Simulation summary

[r²SCAN] Mg7P2Sc7Se12 (No. 146), near configuration (remark: doubtful: the reference from which the result counts may be unsound): defect–defect interaction energy (negative if attractive) = -0.011 eV
[r²SCAN] TiV2N (P4/nmm): electronic density of states near the Fermi level (within about 0.4 eV) = 0.765 states/eV per atom
[HSE] Ag4AlCu4 (No. 8): cell volume per atom = 15 Å³/atom
[GGA-PBEsol] BSc6Se5 (No. 12), P-on-Se substitution (site 3 of 3), site fraction 1/15: substitution energy = 0.3 eV
[rVV10] Ga2S2Te (No. 166): ΔEf = -0.4 eV/atom
[DFT-LDA] Ag2Zn7 (No. 162), neutral Ag vacancy defect, 27-atom supercell: electronic density of states near the Fermi level (within about 0.4 eV) = 0.305 states/eV per atom
[MACE-MPA-0 (machine-learned potential)] ordered BaZn2Si0.5Ge1.5O7 (No. 6): ΔEf = -2.2 eV/atom
[r2SCAN+SOC] C4NbSi2W(11-20) surface (No. 156), 7.8 Å slab (remark: doubtful: it includes the strain energy of another functional's geometry): specific surface energy = 1.9 J/m^2
[GAM] AsBa2OPZn2(010) surface (No. 8), 8.1 Å slab: electron affinity (EA) = 2.7 eV
[r2SCAN+D3(BJ)-ATM] ClN2Sr2 (No. 15), neutral N vacancy defect, 30-atom supercell: electronic density of states near the Fermi level (within about 0.4 eV) = 0.365 states/eV per atom
[HSE] AcBi2Li2Rb (No. 164): theoretical electronic band gap = 1.2 eV
[HSEsol] C6NbTa2Ti5 (No. 38): electronic density of states near the Fermi level (within about 0.4 eV) = 0.227 states/eV per atom, mixing energy relative to Ti3TaC3 and Nb3TaC3 in the Cmcm structure = -17.64 meV atom⁻¹
[r²SCAN] Cu2RhZn5 (No. 12), neutral Rh on the Zn site (next to 4 Cu, 2 Rh and 6 Zn), 32-atom supercell: mean radial displacement of the defect's first coordination shell (positive outward) = 0.007 Å, max. displacement of host atoms = 0.160 Å
[GGA-PBEsol] Al3PtRu4Ti2(11-20) surface (No. 160), 8.5 Å slab: electronic density of states near the Fermi level (within about 0.2 eV) = 0.622 states/eV per atom
[GGA-PBEsol] Co2FeGa(110) surface (No. 225), 4.0 Å slab: specific surface energy = 2.3 J/m^2
[MACE-MPA-0+D3(BJ) (machine-learned potential)] SnWMoS6 (Cm): cell volume per atom = 20 Å³/atom